Formula	Case	Method	Remark	Result
fcc Cu Σ5 (210)[001] symmetric tilt GB with H on an interstitial site	areal density of 1 H per 0.14 nm² of interface, extension normal to the interface at 0 K, in-plane cell vectors frozen, 30-site bicrystal, minimum width 3.6 Å, interfaces 12 Å apart, strain relative to the H-free bicrystal length, tensile stress positive	r2SCAN meta-GGA	-	normal stress at 0% elongation -2.3 GPa; normal stress at 3% elongation 3.2 GPa; normal stress at 6% elongation 7.7 GPa; normal stress at 9% elongation 11.2 GPa; normal stress at 12% elongation 14.0 GPa
(112)[1-10] symmetric tilt grain boundary in C11b MoSi2	loaded normal to the GB at 0 K, lateral dimensions fixed, 42-site bicrystal, minimum width 4.5 Å, GB spacing 14 Å, 450 eV cutoff, strain relative to the clean bicrystal length, tension positive	DFT (PBEsol)	not fully relaxed	normal stress at 14.25% elongation 18.8 GPa; normal stress at 15% elongation 17.6 GPa
Zr substituting for Al at the Σ5 (210)[001] symmetric tilt grain boundary in CsCl-type NiAl	one Zr atom per 0.37 nm² of boundary, pulled along its normal at 0 K with the lateral lattice held, 88-site bicrystal 5.7 Å across at its narrowest with boundaries 14 Å apart, strain counted from the clean bicrystal's length, tension positive	DFT (PBEsol)	not fully relaxed	normal stress at 15.75% elongation 13.5 GPa; normal stress at 16.5% elongation 13.6 GPa; normal stress at 18% elongation 13.3 GPa; normal stress at 21% elongation 13.6 GPa; normal stress at 24% elongation 13.8 GPa
(11$\bar{2}$1)[1$\bar{1}$00] symmetric tilt grain boundary in hcp Ti	loaded normal to the GB at 0 K, lateral dimensions fixed, 36-site bicrystal, minimum width 5.1 Å, GB spacing 13 Å, 520 eV cutoff, strain relative to the clean bicrystal length, tension positive	DFT (PBEsol)	a lower structure of the boundary may exist; the cell's two boundaries interact; not fully relaxed; a rearranged structure's, as it has already given way in part	normal stress at 34.5% elongation 12.8 GPa; normal stress at 36% elongation 13.1 GPa
Pb substituting for Al at the Σ7 (321)[$\bar{1}$11] symmetric tilt grain boundary in fcc Al	areal density of 1 Pb per 0.30 nm² of interface, extension normal to the interface at 0 K, in-plane cell vectors frozen, 52-site bicrystal, minimum width 4.9 Å, interfaces 14 Å apart, strain relative to the Pb-free bicrystal length, tensile stress positive	RPBE	-	normal stress at 15.75% elongation 5.6 GPa; normal stress at 16.5% elongation 4.2 GPa; normal stress at 18% elongation 4.6 GPa
the Σ5 (210)[001] symmetric tilt grain boundary in L12 Al3Sc	pulled along its normal at 0 K with the lateral lattice held, 56-site bicrystal 4.1 Å across at its narrowest with boundaries 13 Å apart, 450 eV cutoff, strain counted from the clean bicrystal's length, tension positive	DFT (PBEsol)	-	normal stress at 18% elongation 12.9 GPa
perfect crystal of hcp Ru	tensile test along the (11$\bar{2}$2) normal at 0 K with fixed in-plane lattice parameters and no shear, slip prevented by using the smallest cell, tension taken as positive	DFT (PBEsol)	-	normal stress at 18% elongation 50.7 GPa; normal stress at 21% elongation 50.8 GPa; normal stress at 21.75% elongation 50.6 GPa; normal stress at 22.5% elongation 50.4 GPa; normal stress at 24% elongation 49.7 GPa; normal stress at 27% elongation 47.9 GPa
Σ11 (113)[1-10] symmetric tilt grain boundary in fluorite NiSi2	loaded normal to the GB at 0 K, lateral dimensions fixed, 42-site bicrystal, minimum width 3.8 Å, GB spacing 12 Å, 450 eV cutoff, strain relative to the clean bicrystal length, tension positive	DFT (PBEsol)	-	normal stress at 0% elongation 0.8 GPa; normal stress at 3% elongation 7.1 GPa; normal stress at 6% elongation 12.1 GPa; normal stress at 9% elongation 16.1 GPa; normal stress at 12% elongation 19.2 GPa